Calculated properties

- amorphous SiO2 with a surface F coverage of 4.1 nm⁻², etch step (*O)SiF3 + ClF3(g) → *OClF2 + SiF4(g) (ClF3 breaking the last Si-O back bond; once the site has reacted with 1 HF), initial d(Si-F) = 1.56, 1.57, 1.57 Å and d(Si-O) = 1.61 Å at the reacting Si, 1.61 Å bond broken, cell area 1.45 nm²: r²SCAN+rVV10 (remark: not checked against measurements; a better way to the gas may need less; one patch of a glass that a learned potential made; one site of one small amorphous model; other bonds change too; the surface is metastable, as it has a lower form) desorption energy of the gaseous product 0.41 eV